Computed values

HF adsorbed on Ru(0001) precovered with 9.8 F per nm² (1.02 nm² cell) was studied in rev-vdW-DF2 (remark: an adsorbed state may be short-lived), where its net Bader charge of the adsorbate equals 0.03 e, its adsorbate-induced work function change equals -0.10 eV and its maximum harmonic vibrational wavenumber of the adsorbate equals 1976 cm-1.
aniline adsorbed on α-cristobalite SiO2(101) with 2.4 OSiMe3 and 2.4 OH per nm² (coverage 0.61 per nm², intact) was studied in r2SCAN+rVV10 (remark: distant slab atoms move, so it may depend on the cell's size; one of several forms of this termination), where its net Bader charge of the adsorbate equals 0.04 e and its adsorption-induced vacuum level shift equals -0.03 eV.
the CHOH adsorbate on Mo(110) was studied in rev-vdW-DF2 (remark: some starts fell apart, so it may be short-lived), where its net Bader charge of the adsorbate equals -0.77 e, its ΔΦ upon adsorption (1 adsorbate per 1.12 nm²) equals -0.24 eV and its maximum harmonic vibrational wavenumber of the adsorbate equals 3498 cm-1.
Within r2SCAN+rVV10, EtOH adsorbed on bare Ir(111) (coverage 0.98 per nm², intact) is found to have a net Bader charge of the adsorbate of 0.09 e and a work function shift upon adsorption of -1.01 eV.
the Si$_2$ adsorbate on Rh(211) was studied in rev-vdW-DF2 (remark: an adsorbate's atoms are at most weakly bonded to each other), where its net Bader charge of the adsorbate equals 1.29 e, its ΔΦ upon adsorption (1 adsorbate per 1.07 nm²) equals 0.03 eV and its maximum harmonic vibrational wavenumber of the adsorbate equals 290 cm-1.